CaCrH6Na in F-43m by mBJ -> largest on-site spin moment 2.812 μB
wurtzite-derived Mg2N3P, substitutional Y on the Mg site, 1 in 16 by r²SCAN+D3(BJ)-ATM (remark: doubtful: differences from other cells or methods may come from unequal k-meshes, smearings or other settings) -> largest on-site spin moment 0.222 μB
F6RhSr in R-3m, (11-20)-oriented surface, 3.6 Å film by r²SCAN+D3(BJ) -> largest on-site spin moment 0.647 μB
wadsleyite (dimagnesium silicate) in Imma, substitutional Mo on the Mg site (site 2 of 3), 1 in 16 by DFT (r2SCAN) (remark: doubtful: differences from other cells or methods may come from unequal k-meshes, smearings or other settings) -> largest on-site spin moment 1.263 μB